DFT results

- MnFeAl (space group P4/nmm), (110) surface, 7.9 Å film: DFT-PBEsol workfunction 4.9 eV
- Pd4Au3Al (space group I4/mmm), (100) surface, 4.1 Å film: r²SCAN+D3(BJ) workfunction 5.1 eV
- MgZnBi, Sb substituting for Bi in a sheet, 1 in 8: vdW-DF2 (remark: doubtful) workfunction 4.7 eV
- YbAl3, (311) film, about 8 Å thick: DFT-PBEsol workfunction 3.5 eV
- monoclinic Sn₂Ga₂In₃(100) surface (space group C2/m), 10.2 Å thick layer: DFT-PBEsol workfunction 4.0 eV
- tetragonal Co₈Ir(001) surface (space group I4/mmm), 3.5 Å thick layer: DFT (r2SCAN) workfunction 4.6 eV
- monoclinic Ge₃Se₄(110) surface (space group C2/m), 10.7 Å thick layer: DFT (r2SCAN) workfunction 5.1 eV
- triclinic ReWTe₄ (space group P1̄), 2D sheet, 1 ML: r²SCAN+D3(BJ) workfunction 4.5 eV
- Y3GaSe2 (space group Immm), (010) surface, 11.5 Å film: HSEsol workfunction 3.5 eV
- Sc3CoIn2 (space group P4/mmm), (110) surface, 4.5 Å film: DFT (r2SCAN) workfunction 3.8 eV
- triclinic In₂Sb₂Se₃Te₃ (space group P1), 2D sheet, 2 monolayers: PBEsol+D3(BJ) (remark: doubtful) workfunction 5.3 eV
- tetragonal Mo₂Nb(001) surface (space group I4/mmm), 14.3 Å thick layer: DFT (r2SCAN) workfunction 3.8 eV
- rhombohedral Zr₃N(101̄0) surface (space group R3̄c), 8.1 Å thick layer: HSEsol workfunction 3.1 eV
- SrRh2Ga2 (space group Fddd), (010) surface, 5.2 Å film: GAM workfunction 3.8 eV
- tetragonal PtRuW₂(100) surface (space group I4/mmm), 5.8 Å thick layer: DFT (LDA) workfunction 4.7 eV
- rhombohedral Ni₃Ir₂(101̄1) surface (space group R3̄m), 9.1 Å thick layer: DFT-PBEsol workfunction 5.1 eV
- CeIrSb (space group Pnma), (010) surface, 4.5 Å film: MS-B86bl workfunction 2.7 eV
- Cu₂V, thin (101)-oriented layer, approximately 10 Å thick, {331} in cubic notation, with gold replacing the outermost copper: optPBE-vdW workfunction 5.0 eV
- BiHfMg, thin (100)-oriented layer, t_film ≈ 11 Å, surface ∥ parent {110}_tet, Al replacing the outermost Mg: DFT (LDA) workfunction 4.1 eV
- tetragonal Ir₂YP₂(100) surface (space group P4/nmm), 6.1 Å thick layer: hybrid DFT (HSE06) workfunction 4.2 eV
- tetragonal PdLaMgSi₂(100) surface (space group I4̄m2), 8.3 Å thick layer: r²SCAN+D3(BJ)-ATM+SOC workfunction 3.7 eV
- orthorhombic Ni₅Pt₂Mn₃(110) surface (space group Pmmm), 4.2 Å thick layer: DFT (r2SCAN) workfunction 4.8 eV
- CaPtAl (space group Pnma), (100) surface, 7.1 Å film: DFT (r2SCAN) workfunction 4.2 eV
- tetragonal ZnPt₃V₂(110) surface (space group P4/mmm), 5.8 Å thick layer: BEEF-vdW workfunction 5.0 eV
- tetragonal La₂Mg₃Ba(101) surface (space group P4/mmm), 11.4 Å thick layer: DFT-PBEsol workfunction 2.9 eV
- orthorhombic nickel monogermanide(010) surface (space group Pnma), 6.9 Å thick layer: DFT-PBEsol workfunction 4.7 eV
- tetragonal AuPdSrAs₂(100) surface (space group P4/nmm), 8.9 Å thick layer: DFT (LDA) workfunction 4.3 eV
- SnScSr, thin (100)-oriented layer, ca. 7 Å thick, in the ordered crystal's own setting: hybrid DFT (HSE06) workfunction 3.2 eV
- HgBi2 (space group P-3m1), (0001) surface, 10.7 Å film: DFT-PBEsol workfunction 4.1 eV
- monoclinic Al₄Ni₄CoTi(010) surface (space group Cm), 4.1 Å thick layer: hybrid DFT (HSE06) workfunction 4.8 eV
- Hf4TiZn5 (space group P4/mmm), (110) surface, 4.6 Å film: HISS+SOC (remark: doubtful) workfunction 4.3 eV
- cubic ordered LaIn₀.₅Ga₀.₅(110) surface (space group Fm3̄m), 8.1 Å thick layer: DFT-PBEsol workfunction 3.4 eV